* monoclinic HgN2 (space group #12), at 1 GPa: HSE06 calculated E_gap 0.0 eV
* hexagonal UPt2Sn (space group #194), +0.8% biaxial strain in the (0001) plane: HSE06 calculated E_gap 0.0 eV [experiment: unstrained UPt2Sn (ZrPt2Al type, P63/mmc): band gap = 0 eV (a metal, no gap)]
* trigonal Mg6SSeTe4 (space group #156): HSE06 calculated E_gap 2.7 eV
* monoclinic Bi2In2Sb2Te9 (space group #12): SCAN+rVV10 calculated E_gap 0.0 eV
* AgC4N3 (space group Ima2), +1.6% biaxial strain in the (010) plane, other dimensions held: LC-ωPBE calculated E_gap 10.1 eV
* C15 TaV2: r2SCAN+SOC calculated E_gap 0.0 eV [experiment: band gap = 0 eV (C-15, a metal, no gap)]
* trigonal TiSn2S2Se4 (space group #156), at 3 GPa: r2SCAN+rVV10 (remark: doubtful: the gap is so narrow that the bands may be crossed or inverted) calculated E_gap 0.1 eV
* orthorhombic Ni3Cu2Ga (space group #65), +2% uniaxial strain along [001]: r2SCAN calculated E_gap 0.0 eV
* triclinic Sn4SeS5Te2 (space group #1), on the lattice of Pt4SeS5Te2: rVV10 calculated E_gap 0.0 eV
* ZrGe2Si3N8 (space group Pm): HSE06@PBE calculated E_gap 3.8 eV
* rhombohedral Fe3PO7 (space group #160), on the lattice of Ni3PO7: HSE06 calculated E_gap 2.9 eV
* rhombohedral MgCd4S3Te2 (space group #160), +1.5% uniaxial strain along [0001]: HSE06 calculated E_gap 0.9 eV
* triclinic ZnGa2S2TeSe (space group #1): RS-DDH calculated E_gap 2.4 eV
* tetragonal NbCo2 (space group #141): PBEsol calculated E_gap 0.0 eV [experiment: NbCo2 (MgCu2 type, Fd-3m): band gap = 0 eV (a metal, no gap)]
* orthorhombic SnO (space group #31): HSE06 calculated E_gap 2.1 eV [experiment: SnO (P4/nmm): band gap = 0.7 eV]
* triclinic C18H16N2O4 (space group #2): HSE06+D3 calculated E_gap 3.5 eV
* tetragonal ordered Ba0.75Ca0.25S (space group #123): r2SCAN+D4 calculated E_gap 2.5 eV
* orthorhombic HfSc2Pt2Ag3 (space group #38), at 10 GPa: OFR2 calculated E_gap 0.0 eV
* tetragonal Hf5RhCo4 (space group #123): PBEsol calculated E_gap 0.0 eV
* tetragonal YGaSnSi (space group #123), +3% biaxial strain in the (110) plane: HISS calculated E_gap 0.0 eV
* trigonal TiNbC (space group #164), P-3m1 order with 12% unlike pairs: HISS calculated E_gap 0.0 eV
* trigonal Ti3TaZn2C2 (space group #156): HISS+SOC calculated E_gap 0.0 eV
* cubic K2TaAlO6 (space group #225), -4.5% uniaxial strain along [001], other dimensions held: HSE06 calculated E_gap 0.0 eV
* monoclinic La2ScInO6 (space group #12): r2SCAN calculated E_gap 4.7 eV